BLYP run on ScBN2 (001) surface [C2/m], t_film = 9.9 Å finished: density of states within about 0.2 eV of the Fermi energy = 0.128 states/eV per atom
r2SCAN meta-GGA run on In3AsSb2 (11-20) surface [P-3m1], t_film = 6.2 Å (remark: doubtful) finished: density of states within about 0.2 eV of the Fermi energy = 0.619 states/eV per atom
SCAN run on Al2Ti (111) surface [Fm-3m], t_film = 17.8 Å finished: density of states within about 0.2 eV of the Fermi energy = 0.770 states/eV per atom
DFT (PBE) run on CsCl-type RhAl finished: density of states within about 0.2 eV of the Fermi energy = 0.297 states/eV per atom, average Fermi velocity = 5.407 10⁵ m/s
DFT (PBE) run on ScVMnCo [P4mm], (110) surface, 4.1 Å film (remark: doubtful) finished: density of states within about 0.2 eV of the Fermi energy = 1.048 states/eV per atom
PW91 run on YSc4N5 (110) surface [I4/mmm], t_film = 9.1 Å finished: density of states within about 0.2 eV of the Fermi energy = 0.016 states/eV per atom
AM05 run on Ti2AgIn [P4mm] finished: density of states within about 0.2 eV of the Fermi energy = 0.999 states/eV per atom, average Fermi velocity = 2.566 10⁵ m/s
DFT-LDA run on ordered Hf0.5Ti0.5Si [P21/m] finished: density of states within about 0.2 eV of the Fermi energy = 0.285 states/eV per atom
WC run on Li2AgSn2 (001) surface [I41/amd], t_film = 5.0 Å finished: density of states within about 0.2 eV of the Fermi energy = 0.643 states/eV per atom
LDA+SOC run on hcp Ag [P63/mmc] finished: density of states within about 0.2 eV of the Fermi energy = 0.299 states/eV per atom
PBE+D3(BJ) run on CuPt-ordered Ga2AsSb [R3m] (remark: doubtful) finished: density of states within about 0.2 eV of the Fermi energy = 0.023 states/eV per atom
DFT (PBE) run on MoRu (11-20) surface [P-6m2], t_film = 6.9 Å finished: density of states within about 0.2 eV of the Fermi energy = 1.147 states/eV per atom